compound; system; functional; remark; core-level O 1s binding energy (from the vacuum level of the adsorbate-free surface, calibrated to one measured line) [eV]; core-level O 1s binding-energy shift (relative to the substrate's own line) [eV]
amorphous HfO2 surface with OH at an areal density of 6.7 nm⁻²; "surface O atom (bonded to 2 Hf, and to B of the adsorbate; 1.8 Å below the adsorbate-free surface's top heavy atom) beside intact adsorbed BF3, at a coverage of 0.84/nm²"; PBEsol ΔSCF on r2SCAN+rVV10 geometries; "its lab check passed, but had no case like this; one small patch, and a learned potential made the glass; a bond of the surface opens"; 535.68; 1.17
hydroxylated α-cristobalite SiO2(101) (single silanols, 4.9 OH/nm²); "O atom (in C8H21HfN2O2; bonded to C and Hf) of the adsorbed product of the step O-Hf(NEtMe)3* + glycol → O-Hf(NEtMe)2(OCH2CH2OH)* + HNEtMe (earlier: Hf(NEtMe)4 binds at O-H and loses NEtMe as HNEtMe), at a coverage of 0.61/nm²"; HSE06 ΔSCF on r2SCAN+rVV10 geometries; "its lab check passed, but had no case like this; the product may have lower forms"; 536.93; -1.03
non-crystalline Al2O3 carrying 7.2 fluorine atoms per nm² of surface; "surface O atom (bonded to Al, and to Ti of the adsorbate; 0.4 Å above the adsorbate-free surface's top heavy atom) beside intact adsorbed TiCl4, at a coverage of 0.90/nm²"; HSE06 ΔSCF on r2SCAN+rVV10 geometries; "its lab check passed, but had no case like this; one small patch, and a learned potential made the glass; the surface is metastable, as it has a lower form; partly dissociated, with a bond stretched by over 18%; a bond of the surface opens"; 537.28; -0.44